Calculated properties

According to HSE06, Mg₂CrTaN₄ (P2/m, #10) has a mean atomic volume of 10 Å³/atom.
According to r2SCAN, Cu₂As₂O₇ (C2/m, #12) (uniaxial strain ∥ [001]: +1.6%) has a distance from copper to the furthest atom in its first coordination sphere of 1.981 angstrom and a mean transverse normal strain of -0.458 %.
According to HSE06, InGa3Al2As2Sb4 (P1) has a mean atomic volume of 28 Å³/atom.
According to PET-OMAD-S (machine-learned potential), Hg5SSeTe3 (R3m) (remark: without LO-TO splitting) has a maximum zone-center phonon frequency (no LO-TO splitting) of 244 1/cm.